DFT results

* intermetallic LaYAlGa (No. 119): HSE06 DOS near EF (about ±0.4 eV) 0.318 states/eV per atom
* HfZr6N7 (hafnium zirconium nitride) (No. 12), neutral V_Zr (site 1 of 3), 28 atoms/cell: r²SCAN DOS near EF (about ±0.4 eV) 0.278 states/eV per atom